compound; symmetry; theory; remark; energy of mixing ΔE_mix (reference states: HfZrO₄ and HfTiO₄, both in space group I4̄m2) [meV per atom]
Hf₂ZrTiO₈; C222; DFT-HSE06; doubtful: it includes the strain energy of another functional's geometry; 5.007